Simulation summary

Calculations on the neutral point defect v_Nb (site 2 of 3) in Nb₁₀Si₆C (space group P3̄1m) (34-atom simulation cell) with r2SCAN+D3(BJ) yield a DOS near EF (about ±0.4 eV) of 0.429 states/eV per atom.

Calculations on the point defect O_C in ZrTaAlC (space group P6₃mc) (with 5.56% oxygen) with PBEsol yield a DOS near EF (about ±0.4 eV) of 0.330 states/eV per atom.

Calculations on Ga substituting for Hg in In4HgSeTe2 (space group P2/m) (1 in 4) with r2SCAN+SOC yield a DOS near EF (about ±0.4 eV) of 0.336 states/eV per atom.

With HSE06, we obtain for the point defect Pt_Nb in cubic Nb₃Sn (on 1 of 24 sublattice sites) a DOS near EF (about ±0.4 eV) of 0.724 states/eV per atom.

Calculations on the point defect C_B in NpB₁₂ (space group Fm3̄m) (with 8.33% carbon) with rMS-RPBEl yield a DOS near EF (about ±0.4 eV) of 0.374 states/eV per atom, a spin polarization near the Fermi level of 38.71 %, a net magnetic moment of the simulation cell (spin only) of 2.479 μ_B and a highest spin magnetic moment among all atomic sites of 2.431 μ_B.

With WC, we obtain for the neutral point defect v_Ge in Nb₂BGe (space group P6₃/mmc) (32-atom simulation cell) (remark: doubtful) a DOS near EF (about ±0.4 eV) of 0.530 states/eV per atom.

With r2SCAN, we obtain for the point defect Nb_Ti in Zr₅Ti₂N₇ (space group I4/mmm) (with 10% niobium) a DOS near EF (about ±0.4 eV) of 0.389 states/eV per atom.

With rev-vdW-DF2, we obtain for Sc₃In₂Al (space group P4/mmm) a DOS near EF (about ±0.4 eV) of 0.837 states/eV per atom.

With r2SCAN, we obtain for the neutral point defect Nᵢ in Ba₈Au₂AgP (space group P2/m) (24-atom simulation cell) a DOS near EF (about ±0.4 eV) of 0.708 states/eV per atom.

Calculations on the neutral point defect v_Pt in PtAl₄Si (space group P4/mmm) (24-atom simulation cell) with HSE12s yield a DOS near EF (about ±0.4 eV) of 0.311 states/eV per atom.

With HSE06, we obtain for the point defect Al_In in Ge₂BiInTe₅ (space group P3m1) (on 1 of 4 sublattice sites) a DOS near EF (about ±0.4 eV) of 0.223 states/eV per atom.

With PBEsol, we obtain for the point defect Br_Te (site 3 of 6) in BiSb₃Te₆ (space group C2) (on 1 of 18 sublattice sites) (remark: doubtful: the cells may differ in a second way, such as a distortion that only some of them made, so their differences needn't come from the stated change) a DOS near EF (about ±0.4 eV) of 0.540 states/eV per atom.

With r2SCAN+rVV10, we obtain for the neutral point defect Te_Mn in MnTe₂ (space group Cmcm) (24-atom simulation cell) a DOS near EF (about ±0.4 eV) of 0.321 states/eV per atom, a spin polarization near the Fermi level of 13.80 %, a net magnetic moment of the simulation cell (spin only) of 3.353 μ_B and a highest spin magnetic moment among all atomic sites of 3.721 μ_B.

With HSE06, we obtain for the neutral point defect v_Si in Sc₂Co₂Si (space group P1̄) (30-atom simulation cell) (remark: doubtful: the average over energy may be far from the value at the Fermi level itself, and can even change the other way) a DOS near EF (about ±0.4 eV) of 0.528 states/eV per atom.

Calculations on the point defect Se_Br (site 1 of 2) in Sc₄BBr₃Cl₂ (space group P1̄) (on 1 of 9 sublattice sites) with PBEsol yield a DOS near EF (about ±0.4 eV) of 0.384 states/eV per atom.

With HSE06, we obtain for Al substituting for Si in ThSi2-type YSi2 (space group I41/amd) (1 in 20) a DOS near EF (about ±0.4 eV) of 0.354 states/eV per atom.

With rev-vdW-DF2, we obtain for Mg₄RhAu₂Ag (space group R3̄m) a DOS near EF (about ±0.4 eV) of 0.326 states/eV per atom.

Calculations on the point defect B_C in Ti₂GaC MAX phase (space group P6₃/mmc) (on 1 of 8 sublattice sites) with HSE06 yield a DOS near EF (about ±0.4 eV) of 0.286 states/eV per atom.

Calculations on the point defect Pt_Cu in SrAgCu (space group I4̄m2) (on 1 of 10 sublattice sites) with HSE06 yield a DOS near EF (about ±0.4 eV) of 0.337 states/eV per atom.

Calculations on the neutral point defect Bᵢ in Ba₂CaMg₃ (space group P4/mmm) (24-atom simulation cell) with PBEsol yield a DOS near EF (about ±0.4 eV) of 0.923 states/eV per atom.

With LDA, we obtain for the point defect In_Ge in Ti₅GeSb₂ (space group C2/c) (on 1 of 4 sublattice sites) a DOS near EF (about ±0.4 eV) of 0.944 states/eV per atom.

With HSE06, we obtain for Zr₃Rh₂PdAl₂In (space group Amm2) a DOS near EF (about ±0.4 eV) of 0.363 states/eV per atom and a maximum zone-centre vibrational frequency of the computational cell of 333.9 cm-1.

Calculations on the neutral point defect v_Zn (site 2 of 2) in NiCu₇Zn₄ (space group P1̄) (24-atom simulation cell) with PBEsol yield a DOS near EF (about ±0.4 eV) of 0.359 states/eV per atom.

With HSE03, we obtain for Pb substituting for Ga in Sc4Ru2NiGa (space group R-3m) (1 in 4) a DOS near EF (about ±0.4 eV) of 0.420 states/eV per atom.

With PBEsol, we obtain for Sc₄Cr₂MnReC₂Si₄ (space group P1) a DOS near EF (about ±0.4 eV) of 0.569 states/eV per atom, a spin polarization near the Fermi level of 3.70 %, a highest spin magnetic moment among all atomic sites of 0.606 μ_B and an E_mix (ref. Sc₂CrMnCSi₂ and Sc₂CrReCSi₂, both Cm) of 0.978 meV atom⁻¹.

With PBEsol, we obtain for BaPd2P (space group I41/amd) a DOS near EF (about ±0.4 eV) of 0.402 states/eV per atom.

Calculations on Co₆Pd (space group P3̄m1) with HSEsol yield a DOS near EF (about ±0.4 eV) of 0.234 states/eV per atom, a spin polarization near the Fermi level of -7.40 % and a highest spin magnetic moment among all atomic sites of 2.269 μ_B.

Calculations on a neutral Co vacancy (site 2 of 3) in La2Co3RuGe4 (space group P-4m2) (30-atom cell) with optPBE-vdW yield a DOS near EF (about ±0.4 eV) of 0.685 states/eV per atom, a spin polarization near the Fermi level of 5.87 % and a highest spin magnetic moment among all atomic sites of 0.496 μ_B.

Calculations on RuIr3 (space group P63/mmc) with AM05 yield a DOS near EF (about ±0.4 eV) of 1.113 states/eV per atom.

With r2SCAN+D3(BJ), we obtain for a neutral Si vacancy in La2Zn4Al3Si (space group P-4m2) (40-atom cell) a DOS near EF (about ±0.4 eV) of 0.295 states/eV per atom.

Calculations on Pt substituting for Ti in β-Ti3Au (space group Pm-3n) (1 in 24) with HISS yield a DOS near EF (about ±0.4 eV) of 0.503 states/eV per atom.

Calculations on the point defect Cl_C (site 5 of 7) in Ti₃TaNb₃C₇ (space group R3m) (with 14.3% chlorine) with r2SCAN+SOC yield a DOS near EF (about ±0.4 eV) of 0.367 states/eV per atom.